{"compound": "diamond (Fd-3m) with 3.12% of the C atoms replaced by As (5.5×10²¹ cm⁻³)", "system": "periodic charge-neutral doping, pristine r2SCAN lattice constants, SOC not included", "method": "LAK on r2SCAN geometries", "remark": "not checked against measurements", "rms electron–defect scattering matrix element of the dopant multiplied by supercell volume Ω, for q = 1.25 Å⁻¹ at 0.34 eV from the conduction band edge [eV Å³]": 14}
{"compound": "hydroxylated (101) face of α-cristobalite SiO₂ with 4.9 OH nm⁻² present as single silanols", "system": "band of the antisymmetric Al-O stretch of OH bonded to Al (mixed with the bend of OH bonded to Si; one mode per cell) at the reacting site before the step Al-O-H* + Hf(NMe2)4 → Al-O-Hf(NMe2)3* + HNMe2 (earlier: AlMe3 monomer binds at O-H and loses Me as CH4, then H2O replaces the grafted group's Me with OH, releasing CH4 (twice)), 1.6 nm² per periodic cell", "method": "rev-vdW-DF2", "remark": "not checked against measurements", "integrated IR absorption intensity per cell, polarised along the surface normal [km/mol]": 48}